compound  space group  system  method  remark  net p spin on the atom (in its PAW sphere) [electrons]
HfO₂  Pca2₁  Ti-O pair (Ti_Hf–Oᵢ), charge -1, spin 1/2, about C1 symmetry, nucleus: O with 1 Ti at 1.92 Å, 1 O at 2.02 Å and 2 Hf at 2.08 to 2.39 Å, part of the defect, 2.02 Å from the atom with the most spin  HSE06  this charge is never the stable one; the electron may be partly the host's own  0.330
HfZrO4  Pc  N on O's site next to N on O's site, polar orthorhombic phase, Hf and Zr in alternate (001) planes, charge +1, spin 1/2, on the O site with 1 Hf and 2 Zr at a mean 2.11 Å and the O site with 1 Hf and 2 Zr at a mean 2.11 Å, about C1 symmetry, nucleus: O with 2 Zr at 2.11 to 2.34 Å and 2 Hf at 2.14 to 2.16 Å, 2.53 Å from the atom with the most spin  HSE06  -  0.006
beta-Ga₂O₃  C2/m  Al-Ca pair (Al_Ga–Ca_Ga), charge 0, spin 1/2, on the Ga site with 6 O at a mean 2.00 Å and the Ga site with 6 O at a mean 2.00 Å, about C1 symmetry, nucleus: O with 3 Ga at 1.84 to 1.96 Å, 2.89 Å from the atom with the most spin  HSE06  -  0.034
hafnon (HfSiO₄)  -  substitutional Mn on the Hf site, charge 0, spin 3/2, about C2v symmetry, nucleus: O with 1 Si at 1.64 Å, 1 Mn at 2.10 Å and 1 Hf at 2.27 Å, 2.1 Å from the atom with the most spin, mean of 2 alike  HSE06  -  -0.009
α-Al₂O₃  -  La-vacancy pair (La_Al–V_O), charge +1, spin 1/2, about C1 symmetry, nucleus: O with 4 Al at 1.87 to 1.98 Å, 3.3 Å from the atom with the most spin  HSE06  -  0.028
alpha-quartz SiO₂  -  Hf-Li pair (Hf_Si–Liᵢ), charge 0, spin 1/2, about C2 symmetry, nucleus: O with 2 Si at 1.61 Å, 3.43 Å from the atom with the most spin, mean of 2 alike  HSE06  this charge is never the stable one  0.004
AlN  -  Zr-N pair (Zr_Al–Nᵢ), charge +1, spin 1/2, about C1 symmetry, nucleus: N with 4 Al at 1.86 to 1.90 Å, 3.73 Å from the atom with the most spin  HSE06  -  0.018
c-BN  -  C-O pair (C_B–O_N), charge +1, spin 1/2, about C3v symmetry, nucleus: O with 3 B at 1.53 Å, part of the defect, 2.16 Å from the atom with the most spin  HSE06  -  0.059
monoclinic ZrO₂  P2₁/c  Nb-vacancy pair (Nb_Zr–V_O), charge -2, spin 1/2, on the O site with 4 Zr at a mean 2.21 Å, about C1 symmetry, nucleus: O with 2 Zr at 1.99 to 2.08 Å and 1 Nb at 2.32 Å, 2.32 Å from the atom with the most spin  HSE06  -  0.003
GaN  -  B-Ga pair (B_Ga–Gaᵢ), charge 0, spin 1/2, about Cs symmetry, nucleus: N with 4 Ga at 1.92 to 1.96 Å, 3.92 Å from the atom with the most spin, mean of 2 alike  HSE06  -  0.022
rutile (TiO₂)  -  substitutional Re on the Ti site, charge 0, spin 3/2, about D2h symmetry, nucleus: O with 2 Ti at 1.95 Å and 1 Re at 2.00 Å, 2.0 Å from the atom with the most spin, mean of 2 alike  HSE06  -  0.015
zircon (ZrSiO₄)  -  La-N pair (La_Zr–N_O), charge +1, spin 1/2, about C1 symmetry, nucleus: O with 1 Si at 1.60 Å and 2 Zr at 2.12 to 2.50 Å, 2.28 Å from the atom with the most spin  HSE06  a lower, rearranged state exists  0.096
4H-SiC  P63mc  Be on Si's site next to Be on Si's site, 4H polytype, charge -1, spin 1/2, on the hexagonal site of Si and the hexagonal site of Si, about C1 symmetry, nucleus: Be with 3 C at 1.73 to 1.89 Å, part of the defect, 2.17 Å from the atom with the most spin  HSE06  -  0.033
beta-Si₃N₄  P6₃/m  substitutional Hg on the Si site, charge 0, spin 1, about Cs symmetry, nucleus: N with 2 Si at 1.73 Å and 1 Hg at 2.16 Å, with the most spin  HSE06  -  0.492